- silver monoxide (space group P4_2/mmc), (101)-oriented surface, film 11.1 angstroms in thickness: DFT (PBEsol) density of states within about 0.2 eV of the Fermi level 0.492 states/eV per atom
- Fe (space group Im-3m), (001) surface, 13.8 Å film: DFT-LDA density of states within about 0.2 eV of the Fermi level 1.299 states/eV per atom, largest spin moment on one atom 2.495 μB
- Fe2YSi2 (space group I4/mmm), (100)-oriented surface, film 5.9 angstroms in thickness: DFT (PBEsol) (remark: doubtful) density of states within about 0.2 eV of the Fermi level 1.269 states/eV per atom
- GaTlSeTe (space group P-3m1), 2D sheet, 1-layer-thick film: PBE+D3(BJ) density of states within about 0.2 eV of the Fermi level 0.102 states/eV per atom